Simulation summary

[r²SCAN+rVV10] Ag₄CoS₃ in P1̄, #2: volume = 19.5 Å³ per atom
[r2SCAN] ZrB₂P₂ in P6̄m2, #187: volume = 13.2 Å³ per atom
[r2SCAN] PdCuC in P3, #143: volume = 12.0 Å³ per atom
[r2SCAN] MnCoAl₂ in P4/mmm, #123: volume = 12.4 Å³ per atom